At the optB86b-vdW on r²SCAN geometries level, Mn migration by the vacancy mechanism in NbN in P-6m2 (on N's site, paired with a vacancy of N) (remark: the same calculation in r2SCAN missed its lab check; an upper bound; a lower path may be missing) shows an activation energy of diffusion at a fixed vacancy concentration of 2.56 eV.

According to RPBE on r²SCAN geometries, In diffusion via vacancies in Ti2N in P4_2/mnm (on Ti's site, paired with a vacancy of Ti) (remark: the same calculation in r2SCAN missed its lab check) has an activation energy of diffusion at a fixed vacancy concentration of 1.24 eV.

According to optB86b-vdW on r²SCAN geometries, Zr diffusion via vacancies in MoSi2 in I4/mmm (on Mo's site, paired with a vacancy of Mo) (remark: the same calculation in r2SCAN missed its lab check; may not be converged with the cell's size; an upper bound) has an activation energy of diffusion at a fixed vacancy concentration of 5.62 eV.

According to PBEsol on r²SCAN geometries, Cu diffusion via vacancies in RuSi in Pm-3m (on Si's site, paired with a vacancy of Si) (remark: the same calculation in r2SCAN missed its lab check; may not be converged with the cell's size) has an activation energy of diffusion at a fixed vacancy concentration of 2.54 eV.

At the optB86b-vdW on r²SCAN geometries level, Os diffusion via vacancies in WC in P-6m2 (on C's site, paired with a vacancy of C) (remark: the same calculation in r2SCAN missed its lab check; an upper bound) shows an activation energy of diffusion at a fixed vacancy concentration of 2.25 eV.

According to DFT-r2SCAN, Cu migration by the vacancy mechanism in TiSi in Pnma (on Si's site, paired with a vacancy of Si, axes b < c < a) (remark: this method missed its lab check; an upper bound) has an activation energy of diffusion at a fixed vacancy concentration of 3.00 eV.

At the RPBE on r²SCAN geometries level, Mg diffusion via vacancies in ZrC in Fm-3m (on Zr's site, paired with a vacancy of Zr) (remark: the same calculation in r2SCAN missed its lab check; a lower path may be missing) shows an activation energy of diffusion at a fixed vacancy concentration of 3.52 eV.

At the optB86b-vdW on r²SCAN geometries level, W diffusion via vacancies in NiSi2 in Fm-3m (on Ni's site, paired with a vacancy of Ni) (remark: the same calculation in r2SCAN missed its lab check) shows an activation energy of diffusion at a fixed vacancy concentration of 2.96 eV.

According to PBEsol on r²SCAN geometries, Rh diffusion via vacancies in AuAl2 in Fm-3m (on Al's site, paired with a vacancy of Al) (remark: the same calculation in r2SCAN missed its lab check) has an activation energy of diffusion at a fixed vacancy concentration of 0.81 eV.

According to DFT-r2SCAN, Y diffusion via vacancies in ScAl in Pm-3m (starting from Y on Al's site and a vacancy of Al, whose lowest pair has Y moved to Sc's site) (remark: this method missed its lab check; the whole cell distorts, so it may depend on the cell's size; an upper bound) has an activation energy of diffusion at a fixed vacancy concentration of 2.53 eV.

According to RPBE on r²SCAN geometries, W diffusion via vacancies in NbB2 in P6/mmm (on Nb's site, paired with a vacancy of Nb) (remark: the same calculation in r2SCAN missed its lab check) has an activation energy of diffusion at a fixed vacancy concentration of 5.39 eV.

At the DFT-r2SCAN level, Pd diffusion via vacancies in NbSi2 in P6_222 (on Nb's site, paired with a vacancy of Nb) (remark: this method missed its lab check; an upper bound) shows an activation energy of diffusion at a fixed vacancy concentration of 4.50 eV.